formula  space group  functional  energy of formation [eV/atom]  measured
Ti10SiSb5  I422, tetragonal  r²SCAN  -0.61  -
GaAs  P31m, trigonal  r2SCAN+rVV10  -0.38  GaAs (zincblende, F-43m): formation enthalpy -74 kJ/mol, or -0.383 eV/atom
AgS3O10  C2/c, monoclinic  r²SCAN  -1.08  -
V14N15  P-6m2  r²SCAN  -1.24  -
NaLiSnTe2  Pnma, orthorhombic  r2SCAN+rVV10  -0.75  -
BaBiO2(IO3)  Cmc21  HSE06  -1.29  -
HfTi2O  Cmmm, orthorhombic  r²SCAN  -1.55  -
NbS3-I  P-1, triclinic  HSE06+D3  -0.95  -